crystal & space group & system & theory & result \\
\hline
SnTa$_2$MoTeSe$_2$S$_3$ & P$\bar{1}$ & - & r2SCAN & ΔH$_f$ -0.84 eV/atom \\
Mg$_4$ZrN$_4$ & P$\bar{1}$ & - & r2SCAN & lattice thermal conductivity along the a axis at 300 K from the Boltzmann transport equation with r2SCAN 6.41 W m⁻¹ K⁻¹; b-axis lattice thermal conductivity at 300 K from the Boltzmann transport equation with r2SCAN 6.74 W m⁻¹ K⁻¹; c-axis lattice thermal conductivity at 300 K from the Boltzmann transport equation with r2SCAN 6.31 W m⁻¹ K⁻¹; phonon mean-free-path at a normalised accumulated thermal conductivity of 0.5 at 300 K (Peierls–Boltzmann equation, r²SCAN) 54.6 nm; κ$_L$ (avg., isotopically pure, 300 K, r2SCAN-BTE) 6.75 W m⁻¹ K⁻¹; four-phonon contribution to the total scattering rate of heat-carrying phonons at 300 K (r2SCAN) 13 % \\
dicobalt boride(332) surface & I4/mcm & - & r2SCAN & vacuum work function 4.90 eV \\
InNb$_6$N$_3$ & P6$_3$/mmc & spin-orbit: if heavy & isotropic Eliashberg theory in r2SCAN & superconducting transition temperature from isotropic Eliashberg theory 9.8 K \\
Pb$_4$Bi$_3$Fe$_2$Cr$_3$O$_{16}$ & Cm & - & r2SCAN+U & mass density 7.91 g/cc; signed distance to the hull of all other phases (positive above) 91 meV/atom \\
Ti2MoCu & P4/mmm & (103) surface & r2SCAN & vacuum work function 4.10 eV \\
Be$_2$SnAs$_6$ & C2/m & - & r2SCAN & bulk elastic modulus 41 GPa \\
TcBe$_3$ & Pm$\bar{3}$m & - & r2SCAN & largest atom-resolved magnetic moment 0.36 μB; magnetisation μ$_{0M}$ 0.13 T; absolute value of the spin polarization at E$_F$ 51 %; energy by which FM order is favored over the best competing order 7 meV per magnetic atom \\
Y4InTe3 & Cmmm & - & r2SCAN+rVV10 & ΔH$_f$ -1.34 eV/atom \\
WNiB$_2$(001) surface & Pmma & NSP calculation & r2SCAN & vacuum work function 4.98 eV \\
In$_3$GaSe$_3$ & Pnnm & - & r2SCAN & ΔH$_f$ -0.56 eV/atom \\
Pd$_5$Cu$_2$In$_2$ & Cmmm & - & r2SCAN & shear modulus μ 56.2 GPa; E 151 GPa \\